Simulation summary

formula, case, functional, remark, infrared intensity per cell for polarization perpendicular to the surface [km/mol]
amorphous SiO₂ surface with 4.1 OH groups per nm², "band of the scissor of CH2 bonded to two C (mixed with the antisymmetric deformation of CH3 bonded to C; one mode per cell) at the reacting site before the step O-H* + O-Si(nPr)Cl2* → (O)2Si(nPr)Cl* + HCl (earlier: Si(nPr)Cl3 binds at O-H and loses Cl as HCl), supercell cross-section 1.5 nm²", PBEsol, "not checked against measurements; one small patch, and a learned potential made the glass", 0.0